Simulation summary

PET-OMat-S (machine-learned potential) predicts that the (112̄0) facet of Fe-Co-Ni compound FeCoNi (P3m1) (3.7 Å slab) has a specific surface energy of 2.36 J m-2.

PW91 predicts that the (1 0 0) facet of nickel silicide NiSi (Pmmn) (9.0 Å slab) (remark: doubtful: it includes the strain energy of another functional's geometry) has a specific surface energy of 1.43 J m-2.

PBEsol gives the (0001) hexagonal NbSi₂ surface (8.8 Å slab) a specific surface energy of 2.50 J m-2.

vdW-DF-cx predicts that the (1 0 0) BiCuSeO surface (P4/nmm) (7.7 Å slab) (remark: doubtful: it includes the strain energy of another functional's geometry) has a specific surface energy of 0.81 J m-2.

WC gives the (0 1 0) facet of hafnium cobalt nickel silicide HfCoNiSi₂ (C2/m) (7.4 Å slab) (remark: doubtful: it includes the strain energy of another functional's geometry) a specific surface energy of 2.75 J m-2.

PBE predicts that the (112̄0) Ge₂SiC surface (P3m1) (7.0 Å slab) (remark: doubtful: it includes the strain energy of another functional's geometry) has a specific surface energy of 0.34 J m-2.

PBEsol predicts that the (1 1 0) Cd₂SSe surface (P4/mmm) (11.0 Å slab) has a specific surface energy of 0.31 J m-2.

LDA gives the (0 1 0) Ni₂GeSi surface (P2₁/m) (3.4 Å slab) (remark: doubtful: it includes the strain energy of another functional's geometry) a specific surface energy of 1.71 J m-2.

WC predicts that the (0 0 1) facet of indium tungsten oxide In₂WO₆ (P4₂/mnm) (14.5 Å slab) (remark: doubtful: it includes the strain energy of another functional's geometry) has a specific surface energy of 1.26 J m-2.

EAM (force field) gives the (110) surface of NiFe (P4/nmm) (3.5 Å film) a specific surface energy of 1.86 J m-2.

r2SCAN predicts that the (0 1 0) facet of tungsten molybdenum carbide WMo₂C₃ (Cm) (5.8 Å slab) has a specific surface energy of 3.66 J m-2.

PBE predicts that the (1 1 0) facet of hafnon (HfSiO₄) (9.4 Å slab) has a specific surface energy of 1.20 J m-2.

LDA gives the (101̄0) facet of hafnium sulfide Hf₂S (P6₃/mmc) (11.6 Å slab) (remark: doubtful: it includes the strain energy of another functional's geometry) a specific surface energy of 2.34 J m-2.

PBE predicts that the (1 1 0) facet of Au-In-Sn compound AuInSn (I4mm) (4.7 Å slab) has a specific surface energy of 0.38 J m-2.

SevenNet-l3i5 (machine-learned potential) predicts that the (1 0 0) facet of cobalt gold silicide CoAuSi₂ (Pmn2₁) (3.5 Å slab) has a specific surface energy of 0.96 J m-2.

PBEsol gives the (11-20) surface of Sn2GePb (P3m1) (6.7 Å film) a specific surface energy of 0.46 J m-2.